First-principles data

crystal; symmetry; system; method; theoretical band gap [eV]; experimental value
GeS; -; two-dimensional (2D) nanosheet; PBE0@PBE; 3.2; -
SnGe₃(11-20) surface; P3m1; 6.3 Å thick hydrogen-passivated film; DFT (LDA); 1.8; -
Nb₂LiNaO₆; R3; -; GW (G₀W₀@PBE); 4.6; -
PbSe; Cmcm; sheet, 2 layers; rev-vdW-DF2; 1.1; bulk PbSe (halite, Fm-3m): band gap = 0.27 eV